DFT results

We ran LAK ΔSCF on r²SCAN geometries on an In atom (with a share of the trapped electrons; neighbours O at 2.14, 2.16, 2.28 and 2.58 Å; nearest metal Zn at 2.55 Å; 3.28 Å from the defect) at interstitial H (charge -1; as a hydroxyl; nearest metals Zn at 2.5 Å, Ga at 2.6 Å, Ga at 2.6 Å, Zn at 2.7 Å and In at 3.0 Å) in InGaZnO4 in the amorphous phase (remark: not checked against measurements; a learned potential made the glass; it may ionize in a larger cell; metals trap two of the electrons, and in HSE06 such forms are almost never as stable as charge +1; includes a lasting rearrangement of the glass; without the cell's charged background, about 0.2 eV higher per unit of positive charge) and found that its core-level In 3d binding-energy shift (relative to its element's mean in the defect-free film) is -0.56 eV.